Crystal	Functional	Remark	Result	observed
Ca on InP(001)	r2SCAN	-	interfacial energy σ -2.88 J m-2	-
potassium trisulfide (010) (Cmc21)/4H silicon carbide (11-20) interface	r2SCAN+rVV10	-	ideal work of separation 1.30 J m-2; minimum atom–atom distance between film and substrate 1.80 Å; interfacial dipole energy -0.96 eV	-
film of calcium fluoride (110) (Fm-3m) on praseodymium oxyiodide (001) (P4/nmm)	r2SCAN+rVV10 with HSE06 band edges	4f levels left out	barrier height for holes going from CaF2 to PrOI -2.23 eV; barrier height for electrons going from PrOI to CaF2 2.94 eV	-
beryllium aluminate (100) covered by nickel(001)	r2SCAN+rVV10	this method failed a lab check: a work of adhesion's change between two substrates	ideal work of separation 1.95 J m-2; work of adhesion (limited to the metal's work of cohesion) 1.95 J m-2; Young's contact angle 109 deg	-
TiN(001) on Al-ended V2AlC(0001) (211 MAX structure)	r2SCAN+rVV10	-	ideal work of separation 1.51 J m-2; work of adhesion (limited to the metal's work of cohesion) 1.51 J m-2; Young's contact angle 99 deg; interfacial distance 2.38 Å	-
film of boron arsenide (110) (F-43m) on InGaAs2(112) (P-4m2) [zincblende (110)]	r2SCAN+rVV10 with HSE06 band edges	-	barrier height for holes going from BAs to InGaAs2 0.32 eV; barrier height for electrons going from InGaAs2 to BAs 1.52 eV	-
Mg on AlN(0001)	r2SCAN with HSE06 band edges	this method failed its lab check	n-SBH 2.18 eV; p-SBH 3.43 eV	Mg on AlN: Schottky barrier for electrons = 1.64 eV (film, counter-electrode)
In0.6Hf0.4O1.7–gallium nitride interface	dielectric-dependent PBE0	a learned potential made the glass	calculated band-gap energy of the gate insulator 3.769 eV	-
silicon(110)–lanthanum monosulfide interface	r2SCAN	-	interfacial energy σ 1.05 J m-2	-
Fm-3m HfC(100) on I4/mcm Co2B(101)	r2SCAN+rVV10	-	ideal work of separation 3.67 J m-2; minimum atom–atom distance between film and substrate 1.70 Å; ΔΦ (HfC relative to Co2B) -0.36 eV	-
strontium titanate (100) (Pm-3m)/lanthanum oxide (0001) (P-3m1) interface	r2SCAN+rVV10	-	ideal work of separation 1.52 J m-2; minimum atom–atom distance between film and substrate 1.86 Å; interfacial dipole energy 0.49 eV	-
In0.125Al0.875N/aluminum nitride (substrate: AlN(0001))	HSE06 + spin-orbit coupling	this method failed a lab check: barrier for holes	barrier height for holes going from In0.125Al0.875N to AlN 0.306 eV	-
InAs0.75Sb0.25/aluminum antimonide (substrate: GaSb(001))	HSE06 + spin-orbit coupling	-	barrier height for electrons going from InAs0.75Sb0.25 to AlSb 1.324 eV; barrier height for holes going from InAs0.75Sb0.25 to AlSb 0.074 eV; calculated bandgap of InAs0.75Sb0.25 0.059 eV; calculated bandgap of AlSb 1.456 eV	-
Ba0.5Pb0.5ZrO3/PbHfO3 on Ba0.5Pb0.5ZrO3(001)	a dielectric-dependent hybrid + spin-orbit coupling	this method failed a lab check: barrier for electrons	barrier height for electrons going from Ba0.5Pb0.5ZrO3 to PbHfO3 -1.093 eV	-
zirconium silicon sulfide (001) (P4/nmm)/calcium molybdate (001) (I41/a) contact	r2SCAN+rVV10 with HSE06 band edges	this method failed a lab check: a barrier's change between two metals on one substrate	n-SBH 0.58 eV; p-SBH 4.24 eV	-
YPt3(100) (Pm-3m)/strontium bismuth tantalate (100) (Cmc21) contact	r2SCAN+rVV10 with HSE06 band edges	this method failed a lab check: a barrier's change between two metals on one substrate	n-SBH 0.83 eV; p-SBH 2.91 eV	-
InGaP2(110)–zinc interface	r2SCAN with HSE06 band edges	this method failed a lab check: a barrier's change between two contacts on one III–V crystal; this method failed a lab check: a barrier's change between two nitrides or other such compounds on Si or Ge	n-SBH 1.02 eV; p-SBH 0.71 eV	-
crystalline Ta3Ti in contact with zirconia, with 4.5 interfacial O atoms per nm²	r2SCAN	a learned potential made the glass	work function Φ of the detached electrode 4.635 eV; unrelaxed work of adhesion 3.518 J m-2	-
AlInP2(100) (P-4m2) [zincblende (110)]/gold(III) oxide (110) (Fdd2) interface	r2SCAN+rVV10	-	minimum atom–atom distance between film and substrate 1.60 Å	-
P21/c MoO2(100) on Pnna BiNbO4(010)	r2SCAN+rVV10	-	minimum atom–atom distance between film and substrate 2.15 Å; interfacial dipole energy 1.32 eV	-
TaO2.14N0.24–gallium nitride interface	r2SCAN with hybrid band edges	a learned potential made the glass	valence-edge offset (barrier for holes) 0.538 eV	-
crystalline W3HfN4 in contact with hafnium oxide, with 7 interfacial O atoms per nm²	r2SCAN	a learned potential made the glass; this method failed its lab check	metal gate effective work function 4.886 eV	-
indium monoselenide monolayer/molybdenum(110)	r2SCAN+rVV10	the sheet didn't stay whole	rigid work of separation 4.393 J m-2; interlayer distance 1.96 Å; work function Φ of the contact 4.703 eV; vacuum level (VL) shift due to the added sheet 0.583 eV	-
β-Ga2O3(010)–TiCu interface	r2SCAN with HSE06 band edges	this method failed its lab check	n-SBH 0.35 eV; p-SBH 3.84 eV	-